(10-11) grain boundary in ruthenium doped substitutionally with sulfur at the site of large local atomic volume / PET-MAD (a learned potential) / segregation energy per defect: 0.0220 eV / grain-boundary free volume: 1.14 Å
Mo Σ3(112) grain boundary with S substituted at both the loose and tight sites (5× supercell) / PET-MAD (a learned potential) / segregation energy per defect: -0.712 eV / grain boundary energy (GBE): 0.219 J/m^2 / grain-boundary free volume: 0.511 Å
Ga-on-Ge substitutional defect with 5 Ti and 1 Ge neighbours in the amorphous Ti0.50(Si,Ge)0.50 overlayer on Si0.5Ge0.5 (contact sample 13, site 1) / a tunnelling model on r2SCAN (VASP, relaxed, k points: 4) / base-10 logarithm of the contact resistivity in Ω·cm²: -9.00
boron dopant replacing silicon at site 2 of atomic plane 2 (coordinated by 4 Si) at the interface between silicon and amorphous Ti0.50Si0.50, sample 10 / r2SCAN / dopant-induced volume change: -11.5 Å3 / residual energy (dopant removed): 0.00046 eV / magnitude of the irreversible volume change left after dopant removal: 0.063 Å3
As for Si in plane 4 (site 1, with 1 Ge and 3 Si as neighbours) at a contact of amorphous Ti0.33(Si,Ge)0.67 on Si0.5Ge0.5, sample 4 / r2SCAN / dopant-induced volume change: 3.40 Å3 / residual energy (dopant removed): 0.00042 eV / magnitude of the irreversible volume change left after dopant removal: 0.11 Å3
arsenic dopant replacing silicon at site 3 of atomic plane 3 (coordinated by 4 Si) at the interface between silicon and amorphous Co0.50Si0.50, sample 2 / HSE06+SOC / segregation energy with respect to a bulk site: -0.86 eV / electron SBH shift: -0.748 eV
a Σ7(123) grain boundary in Cu with S in hole 1, in a 2-fold cell / r2SCAN / segregation energy per defect: -0.845 eV / grain boundary energy (GBE): 0.68 J/m^2 / grain-boundary free volume: 0.598 Å / GB resistance-area product (RA): 0.4571 fΩ m²
In_Si in layer 1 of the a-Ti0.50(Si,Ge)0.50/Si0.5Ge0.5 contact (wide sample 9, site 2, coordination: 1 Ti, 1 Ge, 3 Si) / a tunnelling model on HSE06+SOC / base-10 logarithm of the contact resistivity in Ω·cm²: -8.98